Simulation summary

* Mo2VS3Se3 (Cm): SCAN+rVV10 density of states within about 0.2 eV of the Fermi energy 0.365 states/eV per atom
* Hf8AlGa3N4 (R-3m): r2SCAN density of states within about 0.4 eV of the Fermi energy 0.320 states/eV per atom, mixing energy relative to Hf2GaN and Hf2AlN in the R-3m structure 4.258 meV atom⁻¹
* Pd3Cu7 (P-1), Zn_Pd (next to 12 Cu), 1 out of 9: HSE06 density of states within about 0.4 eV of the Fermi energy 0.220 states/eV per atom
* TiIrSi (Pnma): PBEsol volume 14 A^3/atom
* Ca2ZnO3 (Immm), (100) surface, 9.7 Å film: PBEsol conduction band minimum below the vacuum level 2.3 eV
* RbNaTeBr6 (P312), neutral O interstitial, 27-atom cell: HSE06 calculated largest Eg near the Fermi energy 2.700 eV, calculated E_gap (HOMO-LUMO) 2.700 eV
* B1 SrO, Rh_Sr, 1 out of 27: PBEsol (remark: doubtful: a missing or small moment may come from starting with too little spin, or none) net spin magnetisation per cell 1 Bohr magnetons, highest spin magnetic moment among all atomic sites 0.774 Bohr magnetons
* L21 NbRu2Al, Bi_Nb, 25% Bi doping: WC density of states within about 0.4 eV of the Fermi energy 0.160 states/eV per atom
* LiMgPdSn-type TiFeCoSn, (110) surface plane, 8.5 Å slab: PBEsol (remark: doubtful) density of states within about 0.2 eV of the Fermi energy 0.655 states/eV per atom, DOS spin polarization near EF -19.78 %, highest spin magnetic moment among all atomic sites 1.022 Bohr magnetons
* TiNbC2 (P4/mmm), (110) surface plane, 8.8 Å slab: rev-vdW-DF2 (remark: doubtful: it includes the strain energy of another functional's geometry) surface energy 1.8 J/m2
* Zr4ZnSb (P4/mcc): PBEsol elastic stiffness constant C33 192.2 GPa, elastic stiffness constant C44 87.19 GPa, Voigt-Reuss-Hill Poisson ratio ν_VRH 0.274, polycrystalline longitudinal sound velocity 5.128 km/s, transverse sound velocity vt of the polycrystalline aggregate 2.862 km/s, Debye temperature from elastic wave velocities 345.1 K
* cubic TiAl3, Cu_Ti, 1 out of 8: r2SCAN unit-cell edge length a 3.952 angstrom, mean dopant–neighbour distance over the 12 closest atoms 2.763 angstrom, lattice volume change on a per-atom basis -0.338 %
* Ti6Al7 (R-3m), Al_Ti⁰ (16-fold site), supercell of 52 atoms: r2SCAN average outward displacement of the defect's nearest neighbors 0.023 angstrom, largest host-atom relaxation distance 0.073 angstrom
* rock-salt HfC (Fm-3m): r2SCAN density of states within about 0.4 eV of the Fermi energy 0.126 states/eV per atom
* In4P3Sb (Pmm2), Fe_In (next to 2 P and 2 Sb), 1 out of 16: PBEsol ΔE_sub 1.3 eV
* NiC2N2S2 (C2/m), C_i⁰, supercell of 42 atoms: rVV10 net spin magnetisation per cell 10 Bohr magnetons, highest spin magnetic moment among all atomic sites 1.339 Bohr magnetons
* SrSnS2 (P21/m), (100) surface, 4.2 Å film: HSE06 calculated smallest direct gap 2.786 eV
* HfSiO4 (I41/amd), Br substituting for O, 1 in 24: r2SCAN net spin magnetisation per cell 1 Bohr magnetons, highest spin magnetic moment among all atomic sites 0.241 Bohr magnetons
* MgO2 (Pa-3), Ir substituting for Mg, 1 in 8: HSE06 (remark: doubtful: it includes the strain energy of another functional's geometry) ΔE_sub 7.6 eV
* TiVO4 (C222_1): HSE06 (remark: doubtful: it includes the strain energy of another functional's geometry) enthalpy of formation -2.9 eV per atom
* Ga3As2Sb (Cmc2_1), (110) surface plane, 8.1 Å slab: PET-OMat-S (machine-learned potential) surface energy 0.4 J/m2
* Rb (I4/mmm), (001) surface, 10.7 Å film: PBEsol work function 2.2 eV [measured: Rb (phase not stated): work function 2.16 eV (average of many determinations)]
* LuFeNO (P4/mmm), (110) surface plane, 9.2 Å slab: vdW-DF density of states within about 0.2 eV of the Fermi energy 0.532 states/eV per atom, DOS spin polarization near EF -72.49 %, highest spin magnetic moment among all atomic sites 3.420 Bohr magnetons
* As2Se3 (P-3m1), two-dimensional crystal, 2 monolayers: PBEsol+D3(BJ) direction-averaged hole mass mh (harmonic mean) 0.556 m_0